First-principles data

DFT (r2SCAN) predicts that orthorhombic ZnGeN2 [Pna21] has a calculated band gap of 2.30 eV. When it is measured, the band gap is 3.4 eV (photoluminescence). hybrid DFT (HSE06) predicts that Os2B3 [P63/mmc] has a calculated band gap of 0.00 eV. GFN1-xTB (tight binding) predicts that As3 Ga6 P2 Sb1 [P-4m2, No. 115] ((001) biaxial strain, ε = +1%) has an energy relative to the unstrained cell of 1.305 meV/atom and a mean in-plane stress, positive in tension of 0.848 GPa. PBEsol+DMFT predicts that intermetallic Ti3W5 [Im-3m, No. 229] has a largest lasting moment of a d shell in the paramagnet of 0.150 μB, a largest instantaneous moment of a d shell of 1.596 μB and a mass enhancement of the quasiparticles of 1.064. OFR2 gives Ag2AlGaS4 (silver aluminum gallium sulfide) [I-4, No. 82] a volume of 21.0 Å³ per atom. DFT (PBEsol) gives ordered AlAs0.75Sb0.25 [P3m1, No. 156] (at the lattice parameters of Ga4As3Sb) (remark: without LO-TO splitting) a top optical phonon of 378 cm⁻¹. DFT (LDA) gives intermetallic MgSc2Sn [P4/mmm, No. 123] a volume of 20.7 Å³ per atom. DFT (r2SCAN) predicts that Ag2 Cu2 La1 Lu1 Zn6 [Imm2, No. 44] ((010) biaxial strain, ε = -0.8%) has a longest distance from Lu to its first shell of neighbours of 2.974 Å and a strain normal to the (010) plane of 0.584 %. DD-PBE0 gives SrZnGa2O5 (strontium zinc gallium oxide) [C2, No. 5] a calculated smallest direct gap of 4.354 eV. DFT (PBEsol) gives CaS2 (calcium disulphide) [Immm, No. 71] a volume of 22.6 Å³ per atom. GAM gives Ag1 C2 K1 N2 [C2/m, No. 12] a static permittivity of 3.4. DFT (r2SCAN) gives Ba1 F1 Ge1 [R-3m, No. 166] a volume of 24.0 Å³ per atom. hybrid DFT (HSE06) gives chalcopyrite zinc silicon diarsenide [I-42d, No. 122] a calculated band gap of 1.77 eV. When it is measured, the band gap is 1.75 eV. hybrid DFT (HSE06) gives ZrMoSe2Te2 [P-6m2] (remark: doubtful: it includes the strain energy of another functional's geometry) an energy of formation of -0.63 eV per atom. DFT (r2SCAN) predicts that PbHg3TeSe3 [Cm] (remark: without LO-TO splitting) has a top optical phonon of 183 cm⁻¹. DFT (r2SCAN) predicts that Ba3 F1 Ga1 O4 [I4/mcm, No. 140] has a hole mass (harmonic mean over directions) of 2.733 m_e.